DFT results

MgAl2Nb6C3 (Cm) was studied in PET-OMAD-S (machine-learned potential), where its bulk modulus B equals 147 GPa.

Within r2SCAN+SOC, vanadium replacing titanium in TiNbCo6 (Fm-3m) (site fraction 1/4) is found to have a substitutional energy of 0.40 eV.

Within rev-vdW-DF2, Pt2Te3 (R-3m) is found to have a density of electronic states g(E) within roughly 0.4 eV on either side of the Fermi level of 0.324 states/eV per atom.

Within r²SCAN, a (110)-cut slab of FeSi (~14 Å thick, outermost Fe replaced by Ru) is found to have a density of electronic states g(E) within roughly 0.2 eV on either side of the Fermi level of 0.213 states/eV per atom.

Ni5Sb2 (P-1) was studied in OFR2, where its density of electronic states g(E) within roughly 0.4 eV on either side of the Fermi level equals 0.761 states/eV per atom.

The (100) surface of U2Ni2Sn (P4/mbm) (6.7 Å film) was studied in BEEF-vdW (remark: doubtful), where its E_vac − E_F equals 3.65 eV.

Within MS-B86bl, CrPd5Ru3 (Imm2) (remark: doubtful: it includes the strain energy of another functional's geometry) is found to have a mixing enthalpy with respect to I4/mmm CrRu8 and I4/mmm CrPd8 of 132.6 meV per atom.

Within GGA-PBEsol, the (110) SiS2 surface (Pna21) (13.9 Å slab) is found to have a surface energy per unit area of 0.58 J m⁻².

Within GGA-PBEsol, carbon replacing nitrogen (C_{N}) (site 3 of 5) in HfZrTi3N5 (R3m) (x_C = 20%) is found to have a density of electronic states g(E) within roughly 0.4 eV on either side of the Fermi level of 0.343 states/eV per atom.

Within r²SCAN, Ca3MgO8 (R-3) is found to have a volume per atom of 12.2 A^3/atom.

Within mBEEF, the (111) surface of Mn3Pt (Pm-3m) (8.3 Å film) is found to have a magnetic moment per atom of 2.27 μB per atom.

Y2HoCs3Se6 (C2/m) was studied in GGA-PBEsol, where its E_f equals -1.74 eV per atom.

Within GGA-PBEsol, Si substituting for Ga (next to 3 As and 1 P) in Ga3Al3P2As4 (Pmm2) (1 in 6) is found to have a substitutional energy of 1.34 eV.

A neutral sulfur vacancy (V_{S}) in Na2SO3 (P-3) (pure-element reservoirs, 36-atom supercell) was studied in r²SCAN, where its defect formation energy equals 9.86 eV.

Within r2SCAN+rVV10, the (100) CoNi2Zn surface (I4/mmm) (3.5 Å slab) is found to have a density of electronic states g(E) within roughly 0.2 eV on either side of the Fermi level of 1.061 states/eV per atom, a degree of spin polarisation around E_F of -67.44 % and a maximum site-projected spin moment of 2.024 Bohr magnetons.

the (100) La2SbTe3 surface (P4/nmm) (11.1 Å slab) was studied in DFT-LDA (remark: doubtful: it includes the strain energy of another functional's geometry), where its surface energy per unit area equals 0.88 J m⁻².

Ti3MoSi4 (Pmmm) was studied in r²SCAN, where its density of electronic states g(E) within roughly 0.4 eV on either side of the Fermi level equals 0.568 states/eV per atom.

YFeGe2 (R-3m) was studied in PBEsol+DMFT (remark: not the ground state), where its largest screened d-shell local moment in the paramagnetic phase equals 0.647 Bohr magnetons, its largest instantaneous d-electron local moment equals 1.844 Bohr magnetons and its quasiparticle mass enhancement equals 1.618.

Lead replacing aluminum (Pb_{Al}) in In3AlAsSb3 (Amm2) (site fraction 1/4) was studied in HSE (remark: doubtful), where its substitutional energy equals 1.45 eV.

Within GGA-PBEsol, cadmium replacing magnesium (Cd_{Mg}) (site 1 of 2) in Mg4Sc5Ni (P4/mmm) (x_Cd = 25%) is found to have an a-axis length of 3.195 Å, a lattice parameter c of 20.56 Å, a ⟨d⟩ from the doped site to its 12 NNs of 3.096 Å and a change in average atomic volume of -1.413 %.

the (11-20) CsMgTlCl6 surface (P312) (6.6 Å slab) was studied in HISS+SOC, where its valence band maximum below the vacuum level equals 8.62 eV.

the (100) TiTa8 surface (I4/mmm) (14.7 Å slab) was studied in PET-MAD-S 1.6 (machine-learned potential), where its surface energy per unit area equals 2.81 J m⁻².

Within r²SCAN, the (100) CaAu2Al surface (Pnma) (3.7 Å slab) is found to have a surface energy per unit area of 1.01 J m⁻².

Within GGA-PBEsol, La4AgZn2Al (C2/m) is found to have a density of electronic states g(E) within roughly 0.4 eV on either side of the Fermi level of 0.926 states/eV per atom.